Simulation summary

crystal & space group & system & expt. & method & remark & result \\
\hline
W3TeO12 & Cm & at 5 GPa & - & PBEsol & - & V/N 13 Å3/atom \\
Zr$_{3}$Hf$_{3}$N$_{4}$O$_{6}$ & Cm, No. 8 & uniaxial [010] strain of +2% & - & r2SCAN & - & strain energy per atom 3.978 meV/atom; uniaxial stress σ (positive in tension) 4.682 GPa \\
D022-ordered CrNi$_{3}$ & - & - & - & revPBE & not the ground state & total magnetic moment per atom 0.3 μ_B/atom \\
wurtzite-derived ZnSiN$_{2}$ & - & uniaxial [001] strain of -3% & - & PBEsol & - & V/N 10 Å3/atom \\
chalcopyrite MgSiAs$_{2}$ & I$\bar{4}$2d, No. 122 & - & - & PBEsol & - & elastic stiffness c33 68.02 GPa; elastic stiffness c44 40.96 GPa; polycrystalline Poisson's ratio ν (Hill average) 0.311; longitudinal sound speed in the polycrystalline material 5.239 km/s; transverse acoustic velocity v$_{T}$ in polycrystalline form 2.743 km/s; Debye temperature Θ$_{D}$ from the average sound velocity 319.4 K \\
Eu$_{2}$Na$_{4}$SiAs$_{4}$ & Cc, No. 9 & - & - & PBE+U & - & total magnetic moment per atom 0.6 μ_B/atom \\
SnPb$_{5}$S$_{4}$Se$_{2}$ & C2/m, No. 12 & - & - & PET-OMAD-S (machine-learned potential) & - & compression modulus 52 GPa \\
AlB$_{7}$N$_{8}$ & P$\bar{6}$m2, No. 187 & - & - & PBE+D3(BJ) & - & V/N 10 Å3/atom \\
Nb$_{2}$LiNaO$_{6}$ & R3, No. 146 & - & - & HSE06@PBE & - & calculated electronic band gap 6.0 eV \\
SnTiSe$_{4}$ & - & 2D sheet, biaxial strain ε$_{∥}$ = +1.2% & - & LDA & doubtful & electronic density of states near the Fermi level (within about 0.2 eV) 0.213 states/eV per atom \\
cubic TaKO$_{3}$ & - & - & Poisson's ratio 0.27, Debye temperature 311 K (single crystal) & PBE & - & polycrystalline Poisson's ratio ν (Hill average) 0.230; longitudinal sound speed in the polycrystalline material 7.175 km/s; transverse acoustic velocity v$_{T}$ in polycrystalline form 4.248 km/s; Debye temperature Θ$_{D}$ from the average sound velocity 595.1 K \\
β-Ge$_{3}$N$_{4}$ & P6$_{3}$/m, No. 176 & under biaxial strain of -1% in the (0001) plane & - & PW91 & - & calculated minimum direct band gap 1.891 eV \\